Simulation summary

The recoil ejection of C from the surface of 4H-SiC(0001), with one H on each top Si atom (kick 50° from the outward normal at a random open azimuth to the C atom, which has 4 C-Si bonds to the surface and lies 2.10 Å below the highest atom, 0.98 nm² cell at 0 K, one trajectory after a recoil of 21.06 eV) was studied in r2SCAN molecular dynamics, where its out-of-plane kinetic energy of the carbon atom at 47.19 fs equals 1.90 eV, its out-of-plane kinetic energy of the carbon atom at 56.82 fs equals 1.42 eV, its out-of-plane kinetic energy of the carbon atom at 68.33 fs equals 1.03 eV and its out-of-plane kinetic energy of the carbon atom at 80.17 fs equals 0.93 eV.